Computed values

According to r2SCAN+D3(BJ), At2Br (C2) has an average interlayer spacing of 3.765 Å.
At the PBEsol level, monoclinic InGa3Al4N6P2 (Cm) shows a formation energy of -0.62 eV per atom.
At the r2SCAN+D3(BJ) level, triclinic Sb6S2Se3Te4 (P1) shows a calculated gap between the highest occupied and lowest unoccupied levels of 0.164 eV.
At the PBE0@PBE level, the (1 1 0) surface plane of beta-cristobalite-type germanium(IV) oxide (I-42d) (9.0 Å film) shows an electron affinity χ of 4.92 eV.
According to HSE12s, the (010) surface of SrLaGa2 (P21/m) (8.7 Å film) (remark: doubtful: it includes the strain energy of another functional's geometry) has a specific surface energy of 0.88 J m⁻².
At the MACE-MPA-0 (machine-learned potential) level, tetragonal Zr-Fe-In compound Zr2FeIn (P4/mmm) (remark: without LO-TO splitting) shows a highest optical phonon frequency at Γ of 175 1/cm.
According to HSE06, the (11-20) surface plane of rhombohedral MgCd4Se2Te3 (R3m) (4.5 Å film) has a calculated energy band gap of 2.88 eV.
At the PBEsol level, the (1 0 0) surface plane of tetragonal YbFe2Ge2 (ytterbium iron germanide) (I4/mmm) (3.9 Å film) shows an E_vac − EF of 4.18 eV.
According to PET-MAD-S 1.6 (machine-learned potential), neutral nitrogen in an interstitial position (N_i) in tetragonal Ba2MgAu4Si3 (barium magnesium gold silicide) (P-4m2) (40-atom cell, from the pure elements) has a formation energy E_f of -0.32 eV.
At the optB88-vdW level, the (11-20) surface of Sr2PtAl (R3m) (4.3 Å film) shows an E_vac − EF of 2.68 eV.
According to PBEsol, monoclinic Pd-Au-Al compound PdAu3Al (C2/m) has a lowest q = 0 optical phonon frequency ν_opt (minus sign if imaginary) of 44.37 1/cm.
According to AM05, a substitutional lead impurity at the copper site (Pb_Cu) in monoclinic Cu2In2S3Te (C2) (1 in 8) (remark: doubtful: it includes the strain energy of another functional's geometry) has a substitutional energy of 1.05 eV.
At the HSE12 level, monoclinic Rb19BaCu4Sb8 (rubidium barium copper antimonide) (Cm) (remark: doubtful: the moment doesn't fit the electron count, so bands are partly filled on this k-mesh) shows a calculated widest band gap in the vicinity of the Fermi level of 1.339 eV, a calculated gap between the highest occupied and lowest unoccupied levels of 0.000 eV and a maximum atom-resolved spin moment of 0.119 μB.
At the SevenNet-l3i5 (machine-learned potential) level, tetragonal Ru-Fe-Al compound RuFe2Al3 (P4/mmm) (remark: without LO-TO splitting) shows a highest optical phonon frequency at Γ of 349 1/cm.
According to HSE06, monoclinic Ag2CdSnS2Se2 (C2) has a calculated widest band gap in the vicinity of the Fermi level of 1.023 eV and a calculated gap between the highest occupied and lowest unoccupied levels of 1.023 eV.
At the LDA level, an isolated sheet of monoclinic titanium(II) bromide (C2/m) (2 layers) shows an electron affinity χ of 4.25 eV.
According to r2SCAN, Mn4Fe2PtNi3 (P4mm) (remark: doubtful: it relaxed to a cell whose proportions differ from the given one's by over 8%) has a net magnetic moment μ of 2.34 μB/atom.
According to PBEsol, a neutral nitrogen monovacancy (V_N) (next to 2 Sc and 4 Zr) in rhombohedral Sc3Zr5N8 (scandium zirconium nitride) (R-3m) (32-atom cell, from the pure elements) has a formation energy E_f of 3.69 eV.
At the HSE06 level, the (1 0 0) surface plane of monoclinic Ti-Al compound TiAl6 (C2/m) (9.5 Å film) shows an E_vac − EF of 3.94 eV.
At the PBEsol level, the (11-20) surface plane of rhombohedral Rh-Co-Al compound RhCo2Al4 (R-3m) (10.2 Å film) shows an electronic DOS in a window of about ±0.2 eV centered on the Fermi energy of 0.684 states/eV per atom.
At the MACE-MPA-0+D3(BJ) (machine-learned potential) level, a neutral barium antisite on the indium site (Ba_In) in cubic Ba2OsInO6 (barium osmium indium oxide) (Fm-3m) (40-atom cell, from the pure elements) (remark: not the ground state) shows a formation energy E_f of -0.09 eV.
At the r2SCAN+D3(BJ) level, Ga substituting for Ag in Ag2CdGeS4 (Pmn21) (1 in 8) (remark: doubtful: it includes the strain energy of another functional's geometry) shows a substitutional energy of 0.61 eV.
At the optB88-vdW level, tetragonal RbO8 (rubidium oxide) (P4/mmm) shows an electronic DOS in a window of about ±0.4 eV centered on the Fermi energy of 0.413 states/eV per atom.
At the HSE06 level, BaSr2Zn (P4mm) shows an electronic DOS in a window of about ±0.4 eV centered on the Fermi energy of 0.879 states/eV per atom.
According to PBEsol, hexagonal La-Rh-Pt-Sn compound La3RhPt2Sn3 (P-62m) has a compression modulus of 107 GPa.
According to HSE06, a substitutional bismuth impurity at the scandium site (Bi_Sc) in cubic Sc4C3 (scandium carbide) (I-43d) (1 in 16) (remark: doubtful: it includes the strain energy of another functional's geometry) has a substitutional energy of 4.57 eV.
At the r2SCAN level, a substitutional germanium impurity at the gallium site (Ge_Ga) (next to 4 As) in orthorhombic In2Ga2As3Sb (Pmm2) (1 in 8) (remark: doubtful: the k-mesh, or the interpolation on it, may be too coarse) shows an average nearest-neighbor distance at the 4-coordinate dopant site of 2.536 Å.
According to HSE06, a substitutional cadmium impurity at the silver site (Cd_Ag) (site 2 of 2) in tetragonal LiAg2SbSe4 (I-4) (1 in 8) (remark: doubtful) has a calculated widest band gap in the vicinity of the Fermi level of 0.836 eV, a total magnetic moment per cell of 0.249 μB and a maximum atom-resolved spin moment of 0.020 μB.
According to BEEF-vdW, V substituting for Co in C15 NbCo2 (Fd-3m) (1 in 16) has a substitutional energy of -0.41 eV.
At the HSE06 level, a substitutional tin impurity at the gallium site (Sn_Ga) in rhombohedral Sc2GaAl2N5 (scandium gallium aluminum nitride) (R-3m) (1 in 4) shows a substitutional energy of 2.60 eV.
At the PBEsol level, hexagonal Sc4GaC2Bi (P-6m2) shows a lowest q = 0 optical phonon frequency ν_opt (minus sign if imaginary) of 51.79 1/cm.
According to r2SCAN, monoclinic Al3B3P4As2 (Cm) has a lattice parameter a of 18.97 Å, a cell length b of 3.579 Å and a c lattice constant of 6.243 Å.